Computed values

DFT-r2SCAN gives crystalline GaP (F-43m) containing 6.25 Si_P impurities per hundred P sites (1.5×10²¹ cm⁻³) (periodic dopants in charge state q = 0, undoped lattice parameters from r2SCAN, w/o SOC) (remark: the same calculation in HSE06 missed its lab check) a computed change in the band gap on doping (between the host-like band edges) of -0.190 eV.
ωB97M-V/SMD//B3LYP-D4 predicts that the aqueous cleavage of the Si-H bond of SiH2(GeH3)-H (a cluster model of SiGe) by NH2O⁻ (3 further explicit waters, etchant at 1 mol/L, associative path) (remark: this method missed its lab check) has a Gibbs energy of the reactant complex relative to the separated reactants (25 °C) of 28.5 kJ/mol, a Gibbs energy of the intermediate relative to the separated reactants (adduct, 25 °C) of 5.7 kJ/mol, a Gibbs energy of the second transition state relative to the separated reactants (Si-H breaks and H transfer, 25 °C) of 71.0 kJ/mol and a Gibbs energy of the product complex relative to the separated reactants (25 °C) of -56.9 kJ/mol.
a mean-field microkinetic model on rev-vdW-DF2 (worse than guessing on published processes) predicts that thermal ALD of CoSi on Co/Si-terminated CoSi(100) from CoCp2, then SiH2I2 (doses: 10 Pa for 2 s then 100 Pa for 10 s, with 5 s purges) (remark: this model missed its lab check; growth from the precursor alone may be false; the model has no sink for the precursor's carbon, so any that stays limits growth; some by-products' volatility is assumed; by-products leave only because the model's crowding weakens their binding; self-limited growth, off the film's composition, with solid C favoured) has a net Co growth per cycle (400 °C) of 0.45 atoms/nm² and a net Si growth per cycle (400 °C) of 0.90 atoms/nm².
DFT-r2SCAN gives an interstitial H atom near the interface of HfO2 with GaN(0001) (5.1 Å into GaN from interface 2, N face (000-1) of GaN against HfO2, bonded to 1 N at charge +1 and to 3 Ga at charge -1) (remark: one site in one model; one charge is only metastable; the same calculation in HSE06 missed its lab check) a transition level above valence band of GaN (+1/0) of 3.55 eV and a transition level above valence band of GaN (+1/-1) of 2.42 eV.
DFT-HSE06 predicts that As interstitial migration in zircon-type ZrSiO4 (path: the lowest for long-range travel along one line, charge +3) (remark: a rival form or path lies close; not checked against measurements) has a lowest principal value of the saddle's elastic dipole less the ground state's orientation average (positive if it expands the crystal) of -4.9 eV, a middle principal value of the saddle's elastic dipole less the ground state's orientation average (positive if it expands the crystal) of -0.6 eV and a highest principal value of the saddle's elastic dipole less the ground state's orientation average (positive if it expands the crystal) of 6.0 eV.
DFT-r2SCAN predicts that substitutional S at a Si site of the coincidence interface joining Si-terminated NiSi2(111) to O-terminated alpha-quartz SiO2(0001) (solute substitution for Si at a distance of 2.2 Å from the interface plane, one solute per 0.88 nm², 7:4 surface-cell coincidence, 19.1° rotation, strain on SiO2 2.4% and 2.4%) (remark: not checked against measurements; an idealized interface, with no sites tried inside the SiO2; the partner has distorted) has a segregation energy from a substitutional site in bulk NiSi2 (negative if bound) of -1.17 eV.
RPBE//r2SCAN+rVV10 predicts that the reaction O-H* + O-GaEt2* → (O)2GaEt* + C2H6 (later ligand exchange; following O-H* + GaEt3 → O-GaEt2* + C2H6; the grafted Ga is bonded to two O of the surface) on amorphous InGaZnO4 with 6.9 OH per nm² (1.16 nm² cell) (remark: not checked against measurements; includes a rearrangement after desorption; one patch of a glass that a learned potential made) has a desorption energy of the gaseous product of -1.70 eV.
rev-vdW-DF2 gives the saddle point for O migration into the Si-terminated (011) surface of IrSi (axes b < a < c, the most weakly bound atom of an adsorbed layer of 5.1 O atoms/nm² (4 per cell), with the others left on the surface, between its most stable site up to 2.15 Å deep and that 2.15 to 4.3 Å deep) (remark: the layer reconstructs the surface, and other reconstructions may be lower; a whole plane shifted sideways, so it may depend on the slab's size; the saddle leads to a state with a displaced host atom; the saddle leads to a state with another adatom moved) a vibrational frequency of O in the fixed host (lower of two modes across the path) of 426 cm⁻¹ and a vibrational frequency of O in the fixed host (higher of two modes across the path) of 509 cm⁻¹.
r2SCAN+rVV10 on r2SCAN geometries gives interstitially incorporated Co in amorphous MgSiO3 (charge state 0, averaged over the lowest-energy site in each cell) (remark: not checked against measurements; a learned potential made the glass; the glass settled further in some cells) a solution energy (against bulk Co) of 2.90 eV and a solution energy (against a free Co atom) of -2.00 eV.
RPBE//r2SCAN+rVV10 predicts that the removal of one surface atom as AlI2(g) on I-covered Al(100) at a coverage of 9.4 I atoms/nm², starting from the clean surface (A = 1.27 nm² per surface cell) (remark: not checked against measurements; a rebuilt layer, which a real surface needn't reach; an upper bound) has a removal energy (at the easiest site found, with any ligands taken from the surface) of 1.17 eV.
HSE06 on r2SCAN+rVV10 geometries gives polar orthorhombic (Pca21) ZrO2 with Sn on 6.25% of the cation sites ((001) film at 0% biaxial strain, one quasi-random Zr30Sn2O64 cell, uniform polarization reversal with the polar and spacer layers swapping roles) (remark: not checked against measurements) a switching barrier of 36.4 meV per formula unit.
DFT-HSE06 predicts that an O vacancy near the interface of amorphous Al2O3 on bixbyite In2O3(001) (4.8 Å on the In2O3 (bixbyite) side of interface 2, site bonded to 4 indium atoms) (remark: one site in one model; this method missed its lab check) has an isotropic In-115 hyperfine coupling of the atom with the most spin (charge state +1) of 2286.0 MHz.
optB88-vdW//rev-vdW-DF2 gives adsorbed (CH3)3CNH2 on Me-amd-precovered (3.1 nm⁻²) Ru(0001) (1.59 nm² cell, Me-amd: N,N'-dimethylacetamidinate) (remark: the same calculation in rev-vdW-DF2 missed its lab check on clean surfaces; the clean surface's cell may differ in width; it binds differently on the clean surface) a change in adsorption energy from the clean surface (positive if weaker) of 0.97 eV.
RPBE//r2SCAN+rVV10 gives Br-substituted α-Al2O3(0001) (initially bare, 5.1 O replaced per nm², 2 Br per replaced O) (A = 1.37 nm² per surface cell) (remark: a rebuilt layer, which a real surface needn't reach) a shift of the vacuum level from the unmodified surface (against the potential deep in the slab) of 3.66 eV.
HISS predicts that a Cu substitutional on Ti (CuTi) in rutile (titanium(IV) oxide) (net spin moment: 5 μB for charge +2, 4 μB for charge +1, metastable defect configuration for charge +1) (remark: the same atoms are lower as another defect; depends on the cell's size; the host itself traps this carrier about as well; this method missed its lab check) has a transition level above valence band (+2/+1) of 0.87 eV and a transition level below conduction band (+2/+1) of 3.29 eV.
harmonic transition-state theory on r2SCAN+rVV10//rev-vdW-DF2 predicts that the reaction IrCp(CO)2* + O* → IrCp(CO)* + CO2* on Ir(211) precovered with 7.7 O per nm² (1.82 nm² cell) (remark: the same calculation in rev-vdW-DF2 missed its lab check on clean surfaces' barriers; an adsorbed state may be short-lived; the barrier may be too low, as DFT didn't follow the whole path; DFT didn't follow the whole path; may be too fast, as any rise to the separated fragments isn't counted) has a log10 of the forward rate constant in s⁻¹ (200 °C, per site at unit coverages) of -7.2, a log10 of the forward rate constant in s⁻¹ (300 °C, per site at unit coverages) of -3.7 and a log10 of the forward rate constant in s⁻¹ (400 °C, per site at unit coverages) of -1.3.